## EtSH/ZrN(100) (clean surface), not dissociated, surface concentration 0.73E14 cm-2
r2SCAN+rVV10 results
minimum S-Zr distance between adsorbate S and surface Zr: 2.82 angstrom
maximum change in S–C bond length upon adsorption: 0.014 angstrom
maximum change in S–H bond length upon adsorption: 0.010 angstrom

## amorphous GaZnO_x (Ga/Zn = 5/1), Ga atom (bonded to 4 O; 3.21 Å from the defect) at an O vacancy holding one H (charge +1; as H on metal; the missing O was bonded to 3 Ga; nearest metals Ga at 1.6 Å, Ga at 1.9 Å, Ga at 3.0 Å, Ga at 3.2 Å and Ga at 3.6 Å)
HSE06 on r2SCAN geometries results
remark: such values missed their lab check; a learned potential made the glass; includes a lasting rearrangement of the glass
⁷¹Ga quadrupole coupling constant (C_Q): 13.1 MHz

## m-ZrO$_{2}$, Ti–F defect pair (TiZr–FO), charge +1, on the O site with 3 Zr at 2.05 to 2.16 Å, atom: F with 1 Ti at 2.14 Å, 2 Zr at 2.21 to 2.30 Å and 5 O at 2.48 to 2.75 Å, part of the defect
PBEsol ΔSCF on r2SCAN geometries results
remark: such values missed their lab check, which had only other elements
F 1s binding energy minus that of fluorine substituting for oxygen in charge state +1: -0.47 eV

## HfZrO$_{4}$ (Pc), vacancy–La defect pair (VO–LaHf), polar orthorhombic phase, Hf and Zr in alternate (001) planes, charge 0, spin 1/2, on the O site with 2 Hf and 1 Zr at a mean 2.11 Å, about C1 symmetry, nucleus: Zr with 6 O at 2.04 to 2.23 Å, with the most spin
HSE results
remark: the isotropic part lacks core polarization
b(⁹¹Zr) (axial hf coupling, A∥ = a + 2b): -14.8 MHz

## AlN(0001), with NH2 on three in four of the top Al atoms and NH3 on the rest, recoil ejection of H from the surface, kick along the outward normal to the H atom, which has 1 H-N bond to the surface and is outermost, 1.00 nm² cell at 0 K
HSE06 on r2SCAN geometries results
remark: not checked against measurements
single-point removal energy of neutral H with no geometry optimization: 5.02 eV

## hydroxylated monoclinic HfO$_{2}$(001) surface (7.6 bridging OH/nm²), surface O atom (bonded to H and 2 Hf; donating an H bond to Br; 0.2 Å below the adsorbate-free surface's top heavy atom) beside reacted HBr (split into Br (on Hf) and H (on O)), coverage = 0.95/nm2
PBEsol ΔSCF on r2SCAN+rVV10 geometries results
remark: its lab check passed, but had no case like this; other products may be lower
binding energy E$_{b}$ of the oxygen 1s level with respect to the vacuum level of the surface without adsorbates (calibrated to one measured line): 536.78 eV
E$_{B}$(O 1s) − E$_{B}$(substrate O 1s): 1.38 eV

## gallium- and yttrium-codoped wurtzite AlN, with 8.33% and 8.33% of cation sites occupied, respectively, zero stress, single Al$_{40}$Ga$_{4}$Y$_{4}$N$_{48}$ SQS, homogeneous polarization switching via the nonpolar h-BN-like phase
GGA-PBEsol results
remark: the same calculation in r2SCAN+rVV10 missed its lab check; real films switch at far lower fields
intrinsic coercive field for forward switching, from the steepest slope of the energy path: 26.5 MV/cm
intrinsic E$_{c}$ from the steepest slope of the path (backward): 26.7 MV/cm

## CH$_{3}$CH$_{2}$I* → C$_{2}$H$_{5}$* + I* on Rh(111) already carrying 9.9 × 10¹⁴ CO/cm², surface cell area 1.01 nm²
harmonic transition-state theory on optB88-vdW//rev-vdW-DF2 results
remark: the same calculation in rev-vdW-DF2 missed its lab check on clean surfaces' barriers
log10(k$_{f}$/s⁻¹) at 200 °C: 3.0
log10(k$_{f}$/s⁻¹) at 300 °C: 4.6
log10(k$_{f}$/s⁻¹) at 400 °C: 5.8
log10 of the backward rate constant in site⁻¹ s⁻¹ at 300 °C and unit coverages: 4.4